First-principles data

| crystal | space group | case | theory | result |
|---|---|---|---|---|
| Mo2NbSe4Te2 | Cm | 2D sheet, 1-layer slab | rVV10 | density of states within about 0.2 eV of the Fermi level 0.533 states/eV per atom |
| CaSe2Y | P4/mmm | S substitutional on Se (next to 4 Ca and 2 Y), x_S = 25% | r2SCAN | lattice constant a 4.084 Å; lattice constant c 5.755 Å; mean distance from the doped site to its 6 nearest neighbours 2.862 Å; change in volume per atom -2.715 % |
| CuGaPt2Sr | I-4m2 | (100) face, 4.2-Å-thick slab | HSE06 | calculated band gap 0.0 eV |
| Al3Ir2La | Cmcm | neutral Ir-on-Al antisite defect (5-fold site), 24-atom simulation cell | r2SCAN | density of states within about 0.4 eV of the Fermi level 0.476 states/eV per atom |